Computed values

BaCu2Al [P63/mmc], (10-10) surface, 3.7 Å film
functional: GGA-PBEsol
remark: doubtful
DOS within ~0.2 eV of EF: 0.712 states/eV per atom

BaSrIn (1 1 0) [F-43m, #216], 14.4 Å slab
functional: HSE03
DOS within ~0.2 eV of EF: 1.417 states/eV per atom

Mg5Pt6Al [Immm], (001) surface, 6.2 Å film
functional: GGA-PBEsol
DOS within ~0.2 eV of EF: 0.386 states/eV per atom

Fe3Co4 [I4/mmm]
functional: AM05
DOS within ~0.2 eV of EF: 0.683 states/eV per atom
spin polarisation of the electronic states near the Fermi level: -58.69 %
maximum spin magnetic moment on a single atom: 2.663 μB

Au2Bi3 (0001) [P63/mmc, #194], 20.0 Å slab
functional: GGA-PBEsol
DOS within ~0.2 eV of EF: 0.551 states/eV per atom

Zr5Ru4Cu (1 1 0) [P4/mmm, #123], 4.6 Å slab
functional: HSE
DOS within ~0.2 eV of EF: 0.575 states/eV per atom

Ta2NbRu2Cu (1 1 0) [P4mm, #99], 4.3 Å slab
functional: HSE
DOS within ~0.2 eV of EF: 0.731 states/eV per atom

ZrTiAs2 (11-20) [P63mc, #186], 5.5 Å slab
functional: GGA-PBEsol
DOS within ~0.2 eV of EF: 0.570 states/eV per atom

Ti3Nb3Ge2Si (10-10) [P-62m, #189], 5.9 Å slab
functional: HSE12s
DOS within ~0.2 eV of EF: 0.868 states/eV per atom

ScTiNi (10-10) [P-62m, #189], 9.1 Å slab
functional: GGA-PBEsol
DOS within ~0.2 eV of EF: 1.128 states/eV per atom

Rh6CuAl5 (0 1 0) [Cmmm, #65], 6.3 Å slab
functional: GGA-PBEsol
DOS within ~0.2 eV of EF: 0.624 states/eV per atom

MgScCu2 (1 1 0) [Fm-3m, #225], 4.5 Å slab
functional: optB88-vdW
DOS within ~0.2 eV of EF: 0.989 states/eV per atom

MgCo2B2 [I4/mmm], (100) surface, 6.9 Å film
functional: r²SCAN
DOS within ~0.2 eV of EF: 0.308 states/eV per atom

Mg4Y5Zn (1 0 1) [P4/mmm, #123], 10.8 Å slab
functional: r²SCAN+SOC
DOS within ~0.2 eV of EF: 1.093 states/eV per atom

ε-Cu3Sn (0 0 1) [Pmmn, #59], 4.8 Å slab
functional: r²SCAN
remark: doubtful
DOS within ~0.2 eV of EF: 0.319 states/eV per atom

MgAg2Cu (1 0 0) [I4/mmm, #139], 10.0 Å slab
functional: TM
DOS within ~0.2 eV of EF: 0.356 states/eV per atom

CrB-type YGe (1 1 0), 15.8 Å slab
functional: HSE12s+SOC
DOS within ~0.2 eV of EF: 0.547 states/eV per atom

Au5Cu4, (001) film, about 7 Å thick
functional: HSE
DOS within ~0.2 eV of EF: 0.171 states/eV per atom

Rb2RhF6 [P-3m1], (11-20) surface, 11.8 Å film
functional: GGA-PBEsol
DOS within ~0.2 eV of EF: 0.835 states/eV per atom
spin polarisation of the electronic states near the Fermi level: -97.31 %
maximum spin magnetic moment on a single atom: 0.664 μB

Pd8InSn2 (0 0 1) [Immm, #71], 12.1 Å slab
functional: HSE
DOS within ~0.2 eV of EF: 0.271 states/eV per atom

ZrIrP [P-62m], (10-10) surface, 16.6 Å film
functional: HSE
DOS within ~0.2 eV of EF: 0.291 states/eV per atom

WSi, (101) surface slab, approx. thickness 11 Å, Ge instead of the outermost Si
functional: HSE
DOS within ~0.2 eV of EF: 0.230 states/eV per atom

MoRh4 (1 1 0) [I4/m, #87], 12.8 Å slab
functional: rev-vdW-DF2
DOS within ~0.2 eV of EF: 1.203 states/eV per atom

La2AuGe (1 1 0) [Fm-3m, #225], 10.5 Å slab
functional: WC
DOS within ~0.2 eV of EF: 1.000 states/eV per atom

Fe2NiTe2 [Ibam, #72]
functional: rVV10
DOS within ~0.2 eV of EF: 0.859 states/eV per atom
spin polarisation of the electronic states near the Fermi level: -37.50 %
maximum spin magnetic moment on a single atom: 2.372 μB

SrMgGaGe2 [I-4m2, #119]
functional: rev-vdW-DF2
DOS within ~0.2 eV of EF: 0.308 states/eV per atom

Hf4FeSi (1 0 1) [P4/mcc, #124], 8.2 Å slab
functional: HSE12s
DOS within ~0.2 eV of EF: 0.739 states/eV per atom

Pt2CuIn (1 0 0) [I4/mmm, #139], 8.1 Å slab
functional: MS0
DOS within ~0.2 eV of EF: 0.459 states/eV per atom

LaPdCuSn2 (0 1 0) [P21/m, #11], 8.9 Å slab
functional: GGA-PBEsol
DOS within ~0.2 eV of EF: 0.639 states/eV per atom

Au2AgZn4 [R-3m]
functional: GGA-PBEsol
DOS within ~0.2 eV of EF: 0.266 states/eV per atom

Ni4Cu3Zn (1 0 0) [I4/mmm, #139], 9.9 Å slab
functional: HSE
remark: doubtful
DOS within ~0.2 eV of EF: 0.309 states/eV per atom

La2CuSi [R3m, #160]
functional: DFT-LDA
DOS within ~0.2 eV of EF: 0.824 states/eV per atom
average vF: 3.100 10⁵ m/s